Simulation summary

reaction MoO2(acac)2* + O* → MoO2(CH3C(O)CHC(CH2)O)(acac)* + OH* on Mo(321) precovered with 7.8 O per nm², 1.67 nm² cell, acac: acetylacetonate | optB88-vdW//rev-vdW-DF2 (remark: the same calculation in rev-vdW-DF2 missed its lab check on clean surfaces' barriers; the layer rearranges into a higher form than its reference, and a lower one may exist; no saddle, and the path may rise further) | energy of the proposed path's top above the separately adsorbed reactants: 1.43 eV
the gas-phase ligand exchange SiHBr3 + SiH4 → SiH2Br2 + SiH3Br | transition-state theory with Eckart tunneling on CCSD(T)//ωB97X-D3(BJ) (remark: not checked against measurements; its basis overbinds saddles with such heavy atoms, so the barrier is probably too low) | log10 of the rate constant in cm³ molecule⁻¹ s⁻¹ (100 °C, high-pressure limit): -40.2 | log10 of the rate constant in cm³ molecule⁻¹ s⁻¹ (200 °C, high-pressure limit): -34.4 | log10 of the rate constant in cm³ molecule⁻¹ s⁻¹ (300 °C, high-pressure limit): -30.6 | log10 of the rate constant in cm³ molecule⁻¹ s⁻¹ (400 °C, high-pressure limit): -27.9
second transition state in the aqueous cleavage of the Si-O bond of Si(OH)3-OC(O)CH3 (a cluster model of deposited SiO2) by HF2⁻, 3 further explicit waters, etchant at 1 mol/L, associative path; at this point: Si-O breaks and H transfer | ωB97M-V/SMD//B3LYP-D4 | Si-O Wiberg bond order (bond to the leaving group): 0.22 | intrinsic atomic orbital charge on the central Si: 1.94 e | intrinsic atomic orbital charge on the leaving O: -0.67 e
wurtzite AlN in P63mc, Ca on Al's site next to a vacancy of N, charge -1, spin 1/2, about C1 symmetry, nucleus: N with 4 Al at 1.88 Å, 1.88 Å from the atom with the most spin | r2SCAN on HSE06 geometries | quadrupole coupling eQVzz/h of ¹⁴N: -0.13 MHz | net spin on the atom (in its Voronoi cell): 0.037 electrons